formula, symmetry, system, functional, workfunction [eV]
LiGaGe, "P6₃mc, hexagonal", "(101̄0) surface plane, terminated by a half layer of Li, with GaGe beneath", r²SCAN, 3.04
Mg2Ir5SiB2, P4/mbm, "(100) surface, ending in Mg over Ir", r²SCAN, 4.62
Sc4Zn2InGa, R-3m, "(10-11) surface, ending in Sc over Zn, Sc and Ga", r²SCAN, 3.21
PrCu₃Ru₄O₁₂, "Im3̄, cubic", "(110) surface plane, terminated by a half layer of O, with O beneath", r²SCAN, 4.78
EuIn₂P₂, "P6₃/mmc, hexagonal", "(101̄1) surface plane, P-terminated, with EuIn (out of EuIn₂) and In beneath", r2SCAN+rVV10, 4.51
Ti3O, P-31c, "(10-10) surface, ending in Ti4O over Ti4O2", r²SCAN, 3.16
HoCuPb, "P6₃mc, hexagonal", "(0001) surface plane, Cu-terminated, with Pb beneath", r²SCAN, 4.78
Zr₃AuIn₂, "P4/mmm, tetragonal", "(100) surface plane, terminated by a half layer of AuIn₂, with 3 Zr beneath", r²SCAN, 3.98
Nb4NiSi, P4/mcc, "(100) surface, ending in Nb over Nb and Si", r²SCAN, 3.83
LaPd₂Ga₃, "P6/mmm, hexagonal", "(0001) surface plane, terminated by 3 Ga, with LaPd₂ beneath", r²SCAN, 4.91
ordered NbW₀.₂₅Mo₀.₇₅, "P4/mmm, tetragonal", "(100) surface plane, WMo₃-terminated, with 4 Nb beneath", r²SCAN, 3.98
Gd2AlGe2, C2/c, "(001) surface, ending in Gd over 2 Ge", r²SCAN, 2.42
HfRh₄Al₃, "R3̄m, rhombohedral", "(0001) surface plane, Al-terminated, with Rh, Al, Rh and Hf beneath", r²SCAN, 4.74
CaIr₂O₆, "Pnma, orthorhombic", "(010) surface plane, O-terminated, with O and 2 Ir beneath", r²SCAN, 5.34
YRu₂Si₂, "I4/mmm, tetragonal", "(103) surface plane, Ru-terminated, with Si beneath", r²SCAN, 4.24
SmPt₂Si₂, "P4/nmm, tetragonal", "(001) surface plane, Si-terminated, with 2 Pt beneath", r²SCAN, 4.64
YRh₃B₂, "P6/mmm, hexagonal", "(101̄0) surface plane, YRh-terminated, with B beneath", r²SCAN, 4.29
Ca₄NiO₆, "R3̄c, rhombohedral", "(101̄1) surface plane, terminated by a half layer of Ni, with O beneath", r2SCAN+U, 5.45
PtGa, P213, "(100) surface, ending in PtGa over PtGa", r²SCAN, 4.62
B2 TaW, -, "(100) surface plane, terminated by a half layer of Ta, with W beneath", r²SCAN, 3.60
CsCl-type ScPd, -, "(100) surface plane, Pd-terminated, with Sc beneath", r²SCAN, 4.51
Zr₃Pt₄, "R3̄, rhombohedral", "(145̄0) surface plane, Pt-terminated, with Zr beneath", r²SCAN, 4.06
ErPtIn, "P6̄2m, hexagonal", "(101̄0) surface plane, Er-terminated, with Pt beneath", r²SCAN, 3.67
TbCu4Al8, I4/mmm, "(100) surface, ending in half a plane of Al over Al and 4 Cu", r²SCAN, 4.49